DFT results

Task: estimate the dielectric-dependent PBE0 result for the B0.6Hf0.4O1.46N0.16/Si interface (remark: a learned potential made the glass; this method failed its lab check).
Answer: computed band gap of the dielectric 6.747 eV

Q: What does r²SCAN+rVV10 with HSE06 band edges give for F-43m ZnSe(100) on Pnma Sr2Si(001)?
A: The valence band discontinuity ΔE_v (positive if higher in ZnSe) is -1.50 eV and the conduction band discontinuity ΔE_c (positive if higher in ZnSe) is 0.04 eV.

Q: What does r²SCAN+rVV10 give for chalcopyrite MgGeP2(110) grown on tetragonal ZnSiAs2(110) (remark: not checked against measurements)?
A: The valence band discontinuity ΔE_v (positive if higher in MgGeP2) is -0.62 eV and the conduction band discontinuity ΔE_c (positive if higher in MgGeP2) is -0.26 eV.

Task: estimate the hybrid DFT (HSE06) result for (010)-oriented NiGe contact on (001)-oriented germanium, with antimony substituted for germanium at the interface (at a coverage of 1.55 × 10¹⁴ atoms cm⁻²) (remark: a lone dopant may differ; an idealized interface; the same calculation in r2SCAN failed its lab check).
Answer: Schottky barrier height for electrons, φ_Bn 0.47 eV and Schottky barrier height to p-type material, φ_Bp 0.28 eV

Q: What does DFT (r2SCAN) give for CoSi2(001)/Si(001) interface with 1/2 ML of Co and Ga substituted for Si (at a coverage of 1.69 × 10¹⁴ atoms cm⁻²) (remark: an idealized interface; this method failed its lab check)?
A: The ΔSBH for electrons (doped − undoped) is 0.05 eV.

Q: What does r²SCAN+rVV10 give for hexagonal BeO(10-10) on orthorhombic InS(010)?
A: The ideal work of separation is 0.97 J/m², the minimum distance across the interface d_min is 2.18 Å and the interfacial dipole is -1.48 eV.

Q: What does HSE06 with r²SCAN's spin-orbit shift give for MoSi2N4 on GeI2?
A: The computed energy gap of GeI2 is 2.665 eV and the computed energy gap of MoSi2N4 is 2.396 eV.

Q: What does r²SCAN+rVV10 give for monolayer SnSe on ZrTe2?
A: The work per unit area to rigidly separate the interface is 0.342 J/m², the vertical distance between the monolayer and the surface is 3.301 Å, the WF of the contact is 5.048 eV and the vacuum level change (sheet-covered minus bare surface) is -0.329 eV.

Q: What does r²SCAN with HSE06 band edges give for a largely disordered BeRu electrode on ZrO2, interfacial oxygen 4.5 nm⁻² (remark: a learned potential made the glass; doubtful)?
A: The p-SBH is 3.546 eV.

Q: What does DFT (r2SCAN) give for a Cd3Co electrode on HfO2 (remark: a learned potential made the glass; this method failed a lab check: effective work function on HfO₂)?
A: The effective gate work function φ_m,eff is 3.904 eV.

Q: What does r²SCAN+rVV10 with HSE06 band edges give for hexagonal CuAlO2(10-10) grown on orthorhombic RuP2(101)?
A: The valence band discontinuity ΔE_v (positive if higher in CuAlO2) is -1.40 eV and the conduction band discontinuity ΔE_c (positive if higher in CuAlO2) is 1.05 eV.

Q: What does r²SCAN+rVV10 with HSE06 band edges give for cubic ZnS(110) grown on tetragonal CdZnTe2(100) [zincblende (110)]?
A: The valence band discontinuity ΔE_v (positive if higher in ZnS) is -1.24 eV and the conduction band discontinuity ΔE_c (positive if higher in ZnS) is 0.64 eV.

Task: estimate the HSE06 with spin–orbit coupling result for the AlP/GaAs0.625P0.375 heterojunction on a (110) GaAs substrate.
Answer: conduction band discontinuity ΔE_c (positive if higher in GaAs0.625P0.375) 0.300 eV, valence band discontinuity ΔE_v (positive if higher in AlP) -0.800 eV, computed energy gap of AlP 2.049 eV and computed energy gap of GaAs0.625P0.375 1.548 eV

Q: What does HSE06 with spin–orbit coupling give for the Zn0.6875Cd0.3125Se/ZnS0.0625Se0.4375Te0.5 heterojunction on a (001) MgS0.4375Se0.5625 substrate?
A: The conduction band discontinuity ΔE_c (positive if higher in ZnS0.0625Se0.4375Te0.5) is 0.631 eV, the valence band discontinuity ΔE_v (positive if higher in Zn0.6875Cd0.3125Se) is -0.562 eV, the computed energy gap of Zn0.6875Cd0.3125Se is 1.899 eV and the computed energy gap of ZnS0.0625Se0.4375Te0.5 is 1.968 eV.

Task: estimate the r²SCAN with hybrid band edges result for the Sn0.6Si0.4O2/GaN interface (remark: a learned potential made the glass).
Answer: hole barrier height 1.833 eV

Task: estimate the HSE06 with spin–orbit coupling result for the GaSb/In0.0625Al0.9375Sb heterojunction on a (110) GaSb substrate.
Answer: conduction band discontinuity ΔE_c (positive if higher in In0.0625Al0.9375Sb) 0.387 eV, valence band discontinuity ΔE_v (positive if higher in GaSb) 0.359 eV, computed energy gap of GaSb 0.593 eV and computed energy gap of In0.0625Al0.9375Sb 1.340 eV

Q: What does r²SCAN+rVV10 give for I-42d AgGaSe2(110) on I-42d MgGeP2(110)?
A: The work of separation W_sep is 1.40 J/m², the closest atomic contact across the interface is 2.31 Å and the interfacial dipole is 0.23 eV.

Q: What does r²SCAN+rVV10 give for cubic RbH(100) on matlockite-type BaHCl(001)?
A: The ideal work of separation is 0.32 J/m², the minimum distance across the interface d_min is 3.09 Å and the interfacial dipole is -1.51 eV.

Task: estimate the r²SCAN+rVV10 with HSE06 band edges result for C2/c SrGeO3(10-1) on P42/mnm TiO2(110).
Answer: valence band discontinuity ΔE_v (positive if higher in SrGeO3) -1.15 eV and conduction band discontinuity ΔE_c (positive if higher in SrGeO3) 0.75 eV

Task: estimate the r²SCAN+rVV10 result for cubic YPd3(111) on monoclinic Ta2O5(100).
Answer: minimum distance across the interface d_min 2.32 Å and interfacial dipole -0.49 eV

Q: What does DFT (r2SCAN) give for a Ru3Pd electrode on ZrO2 (remark: a learned potential made the glass)?
A: The workfunction of the detached gate metal is 4.545 eV and the unrelaxed W_ad is 1.558 J/m².

Q: What does r²SCAN+rVV10 give for orthorhombic LaBO3(011) on zircon-type ZrSiO4(110)?
A: The ideal work of separation is 0.51 J/m², the minimum distance across the interface d_min is 2.39 Å and the interfacial dipole is -2.02 eV.

Task: estimate the r²SCAN+rVV10 with HSE06 band edges result for InSe(0001) (P63/mmc) grown on cubic Y2O3(110).
Answer: valence band discontinuity ΔE_v (positive if higher in InSe) 0.73 eV and conduction band discontinuity ΔE_c (positive if higher in InSe) -3.82 eV

Q: What does r²SCAN with hybrid band edges give for the Hf0.8Zr0.2O2/GaN interface (remark: a learned potential made the glass; this method failed a lab check: barrier for electrons)?
A: The electron barrier height is 1.773 eV.

Q: What does dielectric-dependent PBE0 give for amorphous Sc1O1.29N0.14 on 4H-SiC (remark: a learned potential made the glass)?
A: The computed band gap of the dielectric is 5.055 eV.

Task: estimate the r²SCAN+rVV10 with HSE06 band edges result for P-3m1 Sb2Te(0001) on F-43m SiC(110) (remark: this method failed a lab check: a barrier's change between two metals on one substrate).
Answer: n-SBH 0.40 eV and p-SBH 1.82 eV

Q: What does r²SCAN with HSE06 band edges give for RuAl on ZnO(0001) (remark: this method failed its lab check)?
A: The n-SBH is -0.63 eV and the p-SBH is 3.13 eV.

Q: What does hybrid DFT (HSE06) give for Cl_i at the Si0.75Ge0.25/Si(110) heterointerface (at a coverage of 1.19 × 10¹⁴ atoms cm⁻²) (remark: the alloy is an ordered stand-in)?
A: The energy difference, interstitial in the Si interior minus principal interface site is 0.11 eV, the relative energy of the interface interstitial (main interface site as zero) is 0.00 eV and the E(interstitial in Si0.75Ge0.25 bulk) − E(main interface site) is 0.03 eV.

Task: estimate the r²SCAN with HSE06 band edges result for the LaPb3/O-terminated diamond(001) contact (remark: this method failed its lab check).
Answer: n-SBH 4.75 eV and p-SBH 0.55 eV

Q: What does r²SCAN+rVV10 with HSE06 band edges give for Cmcm BaCu4S3(010) on P4/nmm TmOI(001) (remark: 4f levels left out)?
A: The valence band discontinuity ΔE_v (positive if higher in BaCu4S3) is 3.06 eV and the conduction band discontinuity ΔE_c (positive if higher in BaCu4S3) is -0.08 eV.

Q: What does HSE06 with spin–orbit coupling give for the ZnSe/GaAs0.9375P0.0625 heterojunction on a (110) Ge substrate?
A: The valence band discontinuity ΔE_v (positive if higher in ZnSe) is -0.929 eV, the computed energy gap of ZnSe is 2.319 eV and the computed energy gap of GaAs0.9375P0.0625 is 1.350 eV.

Q: What does r²SCAN+rVV10 with HSE06 band edges give for orthorhombic perovskite BaTiO3(010) covered by trigonal Co2AlSi2(01-11) (remark: this method failed a lab check: a barrier's change between two metals on one substrate)?
A: The n-SBH is 0.16 eV and the p-SBH is 3.36 eV.